At the HISS level, intermetallic MgInCu4 (F-43m, #216) shows a calculated band gap of 0.00 eV.
According to TPSSh, the barium strontium calcium selenide BaSr2CaSe4 (Cmmm, #65) (+1.5% biaxial strain in the (010) plane, other dimensions held) has a calculated band gap of 2.79 eV.
According to HSE12s, the zinc cadmium mercury selenide ZnCd2HgSe4 (Pmm2, #25) has a calculated band gap of 1.23 eV.
At the HSEsol level, intermetallic Zr2Ir3Cd2 (R-3m, #166) (-1.2% uniaxial strain along [1-100]) shows a calculated band gap of 0.00 eV.
According to HSE06 hybrid DFT, the cesium sodium yttrium chloride CsNa2YCl6 (R3, #146) has a calculated band gap of 6.62 eV.
According to HSE06 hybrid DFT, Ti5MoCo4 (P4/mmm) (+0.75% biaxial strain in the (110) plane) has a calculated band gap of 0.00 eV.
At the DFT-LDA level, the gallium aluminum phosphide GaAl2P3 (P3m1, #156) (at 2 GPa) shows a calculated band gap of 1.36 eV.
According to MS2, RhAsS (P2_13, #198) has a calculated band gap of 1.55 eV. In the lab, RhAsS (phase not stated) shows a band gap of 1.2 eV.
According to HSE06 hybrid DFT, Al3P2As (P6_3mc, #186) (on the lattice of Ga3P2As) has a calculated band gap of 2.38 eV.
At the HSE06 hybrid DFT level, In3Al2N3P2 (R3m, #160) (on the lattice of Ga3Al2N3P2) shows a calculated band gap of 0.00 eV.
According to optB86b-vdW+U, Sr2GaAl (R3m) has a calculated band gap of 0.00 eV.
At the DFT (PBEsol) level, intermetallic Ta3WCo2 (Fmm2, #42) (-1.5% biaxial strain in the (001) plane) shows a calculated band gap of 0.00 eV.